Computed values

Th2IrAs2 (#194) by r²SCAN → Ir–As nearest-neighbor distance 2.48 Å, Th–As nearest-neighbor distance 3.06 Å